Simulation summary

rev-vdW-DF2 predicts that Ir(cyclo[C(CH2)CHCHCHCH]) adsorbed on Ir(211) precovered with 3.7 O per nm² (1.09 nm² cell) (remark: this method missed its lab check on clean surfaces; an adsorbate's ring lies on the surface, and has nearly left its metal; it binds differently on the clean surface) has an E_ads − E_ads(clean surface), positive if weaker of 1.01 eV. r2SCAN+rVV10//rev-vdW-DF2 predicts that HCOOH/Ru(0001) precovered with cod at a density of 1.3 nm⁻² (1.59 nm² cell, cod: 1,5-cyclooctadiene) (remark: the same calculation in rev-vdW-DF2 missed its lab check on clean surfaces; the clean surface's cell may differ in width) has an E_ads − E_ads(clean surface), positive if weaker of 0.13 eV. r2SCAN+rVV10//rev-vdW-DF2 gives Ru(C6H6)(chd) adsorbed on Al-terminated RuAl(100) precovered with 1.9 CH3CH(CH2)CH3 per nm² (1.61 nm² cell, chd: 1,3-cyclohexadiene) (remark: the same calculation in rev-vdW-DF2 missed its lab check on clean surfaces; it binds differently on the clean surface) an E_ads − E_ads(clean surface), positive if weaker of 0.01 eV. RPBE//rev-vdW-DF2 predicts that Si2H6 adsorbed on Ru/Si-terminated CsCl-type RuSi(110) precovered with 14.4 Si per nm² (0.97 nm² cell) (remark: the same calculation in rev-vdW-DF2 missed its lab check on clean surfaces; an adsorbate has partly split; it may split as it lands; it binds differently on the clean surface) has an E_ads − E_ads(clean surface), positive if weaker of 1.97 eV. r2SCAN+rVV10//rev-vdW-DF2 predicts that Ni(CH2CHCH2)Cp adsorbed on Ni/Si-terminated NiSi(111) precovered with 1.9 (Cp) per nm² (1.54 nm² cell) (remark: the same calculation in rev-vdW-DF2 missed its lab check on clean surfaces; the clean surface's cell may differ in width) has an E_ads − E_ads(clean surface), positive if weaker of -0.03 eV. optB88-vdW//rev-vdW-DF2 predicts that CH3C(O)CC(CH3)O adsorbed on Mo(110) precovered with 11.4 O per nm² (1.75 nm² cell) (remark: the same calculation in rev-vdW-DF2 missed its lab check on clean surfaces; the layer has a lower arrangement that the search missed; the clean surface's cell may differ in width) has an E_ads − E_ads(clean surface), positive if weaker of 1.30 eV. rev-vdW-DF2 predicts that SiHCl2 adsorbed on Si-terminated MnP-type RhSi(011) (axes b < a < c) precovered with 4.4 PF3 per nm² (1.58 nm² surface supercell) (remark: this method missed its lab check on clean surfaces; an adsorbed state may be short-lived) has an E_ads − E_ads(clean surface), positive if weaker of 1.29 eV. rev-vdW-DF2 gives SiH3CH3 adsorbed on Si-terminated NiSi2(111) precovered with 15.6 Ni per nm² (1.15 nm² cell) (remark: this method missed its lab check on clean surfaces; it binds differently on the clean surface) an E_ads − E_ads(clean surface), positive if weaker of -1.34 eV. optB88-vdW//rev-vdW-DF2 predicts that adsorbed RhCl(PF3)2 on Rh(211) with preadsorbed O at 7.9 atoms/nm² (1.78 nm² surface supercell) (remark: the same calculation in rev-vdW-DF2 missed its lab check on clean surfaces; the surface itself rearranges; the layer rearranges into a higher form than its reference, and a lower one may exist; it may split as it lands; a bond is so stretched that an adsorbate may be little more than its pieces; an adsorbed state may be short-lived) has an E_ads − E_ads(clean surface), positive if weaker of 1.53 eV. r2SCAN+rVV10//rev-vdW-DF2 predicts that SiH3N(CH3)2 on the Si-terminated tetragonal WSi2(112) surface at an initial W coverage of 18.5 atoms/nm² (1.24 nm² surface supercell) (remark: the same calculation in rev-vdW-DF2 missed its lab check on clean surfaces; a pose with a barely broken bond is lower; an adsorbed state may be short-lived; it may split as it lands; the layer is metastable; it binds differently on the clean surface) has an E_ads − E_ads(clean surface), positive if weaker of -3.03 eV. RPBE//rev-vdW-DF2 predicts that TaCl5 adsorbed on the Al-terminated Al3Ta(110) surface pre-covered by 17.2 H nm⁻² (1.4 nm² surface supercell) (remark: the same calculation in rev-vdW-DF2 missed its lab check on clean surfaces; the surface itself rearranges; it may split as it lands; the search may have missed a lower arrangement of the layer; may include a further rebuilding of the surface; it binds differently on the clean surface) has an E_ads − E_ads(clean surface), positive if weaker of 0.50 eV. optB88-vdW//rev-vdW-DF2 gives Si3H8 adsorbed on the Si-terminated NbSi2(10-12) surface pre-covered by 9.1 Cl nm⁻² (1.53 nm² surface supercell) (remark: the same calculation in rev-vdW-DF2 missed its lab check on clean surfaces; the surface itself rearranges; an adsorbed state may be short-lived; it may split as it lands; the layer has a lower arrangement that the search missed; the search may have missed a lower arrangement of the layer; may include a further rebuilding of the surface; it binds differently on the clean surface) an E_ads − E_ads(clean surface), positive if weaker of 0.44 eV. rev-vdW-DF2 predicts that Cu(dmap)2 adsorbed on Al-terminated θ-CuAl2(001) precovered with 2.7 C2H5 per nm² (1.83 nm² cell, dmap: 1-dimethylamino-2-propoxide) (remark: this method missed its lab check on clean surfaces; the surface itself rearranges; an adsorbed state may be short-lived; a bond is so stretched that an adsorbate may be little more than its pieces) has an E_ads − E_ads(clean surface), positive if weaker of 0.09 eV. optB88-vdW//rev-vdW-DF2 predicts that SiCl4 adsorbed on Ni-terminated δ-Ni2Si(100) (axes b < a < c) precovered with 13.4 Si per nm² (1.05 nm² cell) (remark: the same calculation in rev-vdW-DF2 missed its lab check on clean surfaces; it binds differently on the clean surface) has an E_ads − E_ads(clean surface), positive if weaker of 0.43 eV. r2SCAN+rVV10//rev-vdW-DF2 predicts that SiHCl3 adsorbed on the Si-terminated Mo3Si(110) surface pre-covered by 8.9 C nm⁻² (1.35 nm² surface supercell) (remark: the same calculation in rev-vdW-DF2 missed its lab check on clean surfaces; the surface itself rearranges; may include a further rebuilding of the surface; it binds differently on the clean surface) has an E_ads − E_ads(clean surface), positive if weaker of 0.00 eV. RPBE//rev-vdW-DF2 predicts that Mo(PF3)6 on the Si-terminated tetragonal MoSi2(112) surface at an initial Mo coverage of 19.4 atoms/nm² (1.65 nm² surface supercell) (remark: the same calculation in rev-vdW-DF2 missed its lab check on clean surfaces; it binds differently on the clean surface) has an E_ads − E_ads(clean surface), positive if weaker of 0.17 eV. RPBE//rev-vdW-DF2 predicts that H-precovered (13.2 atoms/nm²), Si-terminated C54-TiSi2(111) with adsorbed Ti(C6H6)2 (1.82 nm² surface supercell) (remark: the same calculation in rev-vdW-DF2 missed its lab check on clean surfaces; the surface itself rearranges; the layer rearranges into a lower form than its reference; the layer has a lower arrangement that the search missed; the search may have missed a lower arrangement of the layer; may include a further rebuilding of the surface; it binds differently on the clean surface) has an E_ads − E_ads(clean surface), positive if weaker of 0.06 eV. r2SCAN+rVV10//rev-vdW-DF2 predicts that SiCl4 adsorbed on Co/Si-terminated CoSi(100) precovered with 0.6 iPr-dad per nm² (1.56 nm² cell, iPr-dad: 1,4-diisopropyl-1,4-diazabutadiene) (remark: the same calculation in rev-vdW-DF2 missed its lab check on clean surfaces; the slab's lower magnetic state isn't used; the clean surface's cell may differ in width) has an E_ads − E_ads(clean surface), positive if weaker of -0.05 eV. RPBE//rev-vdW-DF2 predicts that AlH3(N(CH3)3) adsorbed on Al/Ni-terminated NiAl(110) precovered with 2.4 dmap per nm² (1.64 nm² cell, dmap: 1-dimethylamino-2-propoxide) (remark: the same calculation in rev-vdW-DF2 missed its lab check on clean surfaces; the layer has a lower arrangement that the search missed; the clean surface's cell may differ in width) has an E_ads − E_ads(clean surface), positive if weaker of 0.06 eV. RPBE//rev-vdW-DF2 predicts that CCHCHCC adsorbed on Al/Co-terminated CoAl(110) precovered with 13.2 Al per nm² (0.91 nm² cell) (remark: the same calculation in rev-vdW-DF2 missed its lab check on clean surfaces; the clean surface was searched harder than the layer) has an E_ads − E_ads(clean surface), positive if weaker of 0.83 eV. RPBE//rev-vdW-DF2 gives SiH3N(CH3)2 adsorbed on an IrSi(011) slab (axes b < a < c), Si-terminated and precovered with 7.6 Cl per nm² (1.57 nm² surface supercell) (remark: the same calculation in rev-vdW-DF2 missed its lab check on clean surfaces; it may split as it lands; a pose with a barely broken bond is lower; an adsorbed state may be short-lived; it binds differently on the clean surface) an E_ads − E_ads(clean surface), positive if weaker of 0.52 eV. RPBE//rev-vdW-DF2 predicts that TiI4 at Al-terminated TiAl(110) (γ phase) precovered by 6.6 I per nm² (1.37 nm² surface supercell) (remark: the same calculation in rev-vdW-DF2 missed its lab check on clean surfaces; the surface itself rearranges; may include the slab's own magnetism; may include a further rebuilding of the surface; it binds differently on the clean surface) has an E_ads − E_ads(clean surface), positive if weaker of 0.43 eV.